First-principles data

formula & case & theory & remark & result \\
\hline
CH$_3$CC* dissociation to CH$_2$CC* and H* on the Mo/N termination of β-Mo$_2$N(001) & - & r2SCAN+rVV10//rev-vdW-DF2 & not checked against measurements; the program warned about an electronic state & reaction energy E$_{rxn}$, non-interacting separate adsorbates -0.50 eV \\
H$_2$(a) → 2 H(a) over Mo(110) predosed with O to 8.0 atoms/nm² & 1.12 nm² of surface per periodic cell & RPBE//rev-vdW-DF2 & not checked against measurements & reaction energy E$_{rxn}$, non-interacting separate adsorbates -0.60 eV \\
the reaction CH3C(C)CHC(CH3)CH2O* + O* → CH3C(C)CHC(CH3)CHO* + OH* on Ru(0001) & - & optB88-vdW//rev-vdW-DF2 & not checked against measurements & reaction energy E$_{rxn}$, non-interacting separate adsorbates 0.42 eV \\
α-cristobalite SiO$_2$(101) with a surface Si-H density of 4.9 nm⁻² & reaction BuSH → SBu* + H* (by S-H scission, opening one of the surface's Si-O bonds; BuSH = butanethiol), cell footprint 1.63 nm² & HSE06-D3(BJ)//r2SCAN+rVV10 & not checked against measurements & reaction energy from the separated reactants to the adsorbed products 0.80 eV \\
*Al(CH$_3$)$_3$Cl → *Al(CH$_3$)$_3$ + *Cl on Al$_3$Ti(110) (Al-terminated) & - & r2SCAN+rVV10//rev-vdW-DF2 & this method puts whole depositions too far uphill & reaction energy E$_{rxn}$, non-interacting separate adsorbates -0.37 eV \\
CH$_2$NH$_2$* dissociation to CHNH$_2$* + H* at the (111) surface of iridium & - & rev-vdW-DF2 & not checked against measurements & reaction energy E$_{rxn}$, non-interacting separate adsorbates -0.14 eV \\
CHNH* → HCN* + H* on the Si-terminated (10$\bar{1}$1) surface of hexagonal MoSi$_2$ & - & rev-vdW-DF2 & not checked against measurements & reaction energy E$_{rxn}$, non-interacting separate adsorbates 0.03 eV \\
the reaction CH3N(C)CH3* → N(CH3)2* + C* on Al/Ni-terminated NiAl(110) & - & r2SCAN+rVV10//rev-vdW-DF2 & not checked against measurements & reaction energy E$_{rxn}$, non-interacting separate adsorbates 0.25 eV \\
Co(0001) with 1.2 I/nm² on the terrace & etch step *Co + *I → CoI(g) (the Co is an adatom, and takes I from the terrace), simulation cell with a 0.84 nm² cross-section parallel to the surface & RPBE//r2SCAN+rVV10 & not checked against measurements & reaction energy to the adsorbed products, before desorption 0.07 eV \\
bare CoO(100) & ligand transfer O* + SF4 → O-SF3* + F*, which hands F to a top Co atom (originally bonded to 5 O), 1.42 nm² cell & rev-vdW-DF2//r2SCAN+rVV10 & not checked against measurements & reaction energy ΔE$_r$ from the isolated reactants to the product -1.26 eV; lowest reaction energy found among the sites, separated reactants to product -1.66 eV \\
a-HfO$_2$ (6.7 OH/nm²) & reaction O-H* + HfCp(NMe2)3 → O-Hf(C5H5)(NMe2)2* + HNMe2 (HfCp(NMe2)3 = (cyclopentadienyl)tris(dimethylamido)hafnium) at a full inhibitor layer of butylphosphonic acid (bound by BuPO3H2 + OH* → PC4H10O3* + H2O; 3.3 per nm²), less one molecule per cell,, cell footprint 1.19 nm² & HSE06-D3(BJ)//r2SCAN+rVV10 & not checked against measurements; one patch of a glass that a learned potential made & reaction energy from the separated reactants to the adsorbed products -1.29 eV; energy of the separated products relative to the separated reactants -1.32 eV \\
reaction Hf(N(CH3)2)(NH2)* + H* → Hf(NH2)* + HN(CH3)2* on Hf/N-terminated HfN(100) & - & RPBE//rev-vdW-DF2 & this method puts whole depositions too far uphill; the program warned about an electronic state & reaction energy E$_{rxn}$, non-interacting separate adsorbates 1.68 eV \\
La$_2$Si$_2$O$_7$ glass & reaction La-O + HF → La-F + H-O of one molecule with one La-O bond, one reaction site selected for a low transition state, bond length 2.38 Å, 6 O on the attacked La, 1 Si and 2 La on the leaving O, angles to that bond at O of 105° and 138° & rev-vdW-DF2 on r2SCAN+rVV10 geometries & the same calculation in r2SCAN+rVV10 missed its lab check on reaction energies; a learned potential made the glass; other bonds change too; the search is unsure in glasses with a metal; the molecule falls apart with no barrier; the attacked bond doesn't fully break & energy change on reaction, starting from the free gas and the gas-free glass (negative when favoured) -1.69 eV \\
Ta$_3$N$_5$ glass & reaction Ta-N + HF → Ta-F + H-N of one molecule with one Ta-N bond, one site selected for a low-lying product, d(Ta–N) = 1.91 Å, ∠Ta–N–Ta = 109° and 133° involving this bond, attacked Ta with 4 N neighbors, leaving N with 3 Ta & r2SCAN on r2SCAN+rVV10 geometries & the same calculation in r2SCAN+rVV10 missed its lab check on reaction energies; a learned potential made the glass; other bonds change too; the search is unsure in glasses with a metal; the molecule splits at another bond first; the attacked bond doesn't fully break & energy change on reaction, starting from the free gas and the gas-free glass (negative when favoured) -1.75 eV \\
amorphous Si$_{44}$N$_{62}$H$_{26}$ (a model of SiN:H at 20 at.% H concentration) & reaction Si-H + HF → Si-F + H2 of one molecule with one Si-H bond, one bond (1.47 Å) selected as representative, nearest neighbors of the attacked Si: H 1.47 Å, N 1.72 Å, N 1.75 Å, N 1.85 Å, leaving H bonded to 1 Si & rev-vdW-DF2 on r2SCAN+rVV10 geometries & the same calculation in r2SCAN+rVV10 missed its lab check on reaction energies; the glass is a bond-switching model & reaction energy ΔE (from the isolated molecule and bare glass, byproduct released as gas, negative if favorable) -1.26 eV \\
bare (110) face of tungsten & reaction Mo(MeCp)(CO)2(NO) → O* + C8H7MoNO2* (Mo(MeCp)(CO)2(NO) = dicarbonyl(methylcyclopentadienyl)(nitrosyl)molybdenum) at a full inhibitor layer of acetylacetone (enol) (bound by Hacac → C5H7O2* + ½ H2; 2.7 per nm²), cell footprint 1.48 nm² & optB88-vdW//r2SCAN+rVV10 & not checked against measurements; a spectator ligand has slipped on or left its metal & reaction energy from the separated reactants to the adsorbed products -1.33 eV \\
surface reaction TaI$_5$* + SiH$_3$* ⟶ TaI$_4$* + SiH$_3$I* on the Si-terminated TaSi$_2$(10$\bar{1}$2) slab & - & RPBE//rev-vdW-DF2 & this method puts whole depositions too far uphill & reaction energy E$_{rxn}$, non-interacting separate adsorbates -0.11 eV \\
dissociation of adsorbed RhO(Me-amd) into adsorbed RhO and adsorbed Me-amd on Rh(111) & Me-amd: N,N'-dimethylacetamidinate & optB88-vdW//rev-vdW-DF2 & this method puts whole depositions too far uphill & reaction energy E$_{rxn}$, non-interacting separate adsorbates 0.44 eV \\
amorphous Si3N4 with 4.3 NH2 and 4.3 NH per nm² & reaction NH2* + HexSH → C6H13S* + NH3 (HexSH = hexanethiol), 1.16 nm² cell & r2SCAN+rVV10 & not checked against measurements; its edge-sharing tetrahedra may be unusually reactive; one patch of a glass that a learned potential made; the gaseous product is hardly bound there; the slab has a lower form & reaction energy from the separated reactants to the adsorbed products -0.13 eV \\
surface decomposition of CH$_2$CHCHCHCCH* to CHCHCHCHCCH* + H* on the Al termination of θ-CuAl$_2$(001) & - & rev-vdW-DF2 & not checked against measurements & reaction energy E$_{rxn}$, non-interacting separate adsorbates -0.03 eV \\
a-Al$_2$O$_3$ (7.2 OH/nm²) & reaction [C2H2N3]* + Mo(CO)6 → [C2H2N3]Mo(CO)5* + CO at a full inhibitor layer of 1,2,4-triazole (bound by triazole + OH* → C2H2N3* + H2O; 2.7 per nm²), less one molecule per cell,, cell footprint 1.11 nm² & optB88-vdW//r2SCAN+rVV10 & not checked against measurements; one patch of a glass that a learned potential made; the slab has a lower form & reaction energy from the separated reactants to the adsorbed products -0.24 eV \\
otherwise H-saturated Si(001)(2×1) & reaction CH3* + H* → CH4(g) (recombinative desorption) at neighbouring atoms of two dimers in one row (Si-CH3 and Si-H), cell cross-section 2.36 nm² parallel to the surface & HSE06-D3(BJ)//r2SCAN+rVV10 & not checked against measurements; a state with two lone dangling bonds may have a lower, spin-polarized form & energy change of reaction, final state = separated products 2.10 eV; reaction energy to the adsorbed products, before desorption 1.97 eV; energy required to desorb the gaseous product 0.14 eV \\
reaction Ir(Me-amd)* + H* → Ir* + HMe-amd* on Si-terminated IrSi(011) (axes b < a < c) & HMe-amd: N,N'-dimethylacetamidine, Me-amd: N,N'-dimethylacetamidinate & rev-vdW-DF2 & this method puts whole depositions too far uphill & reaction energy E$_{rxn}$, non-interacting separate adsorbates 0.59 eV \\
reaction Ta(N(CH3)2)5(NH2)* → Ta(N(CH3)2)5(NH)* + H* on N-terminated ε-TaN(10-11) & - & RPBE//rev-vdW-DF2 & this method puts whole depositions too far uphill & reaction energy E$_{rxn}$, non-interacting separate adsorbates -1.20 eV \\